## TaHfC2 (P-3m1, #164)
r2SCAN results
average volume per atom: 12 Å^3/atom